Computed values

When O2 adsorbed on CH3-precovered Ru(0001) with 5.9 CH3 per nm² (A = 1.02 nm²) is calculated with rev-vdW-DF2 (remark: an adsorbed state may be short-lived), the shortest O-Ru distance (adsorbate O, surface Ru) is 1.97 angstrom and the O–O bond length in the adsorbate is 1.44 angstrom.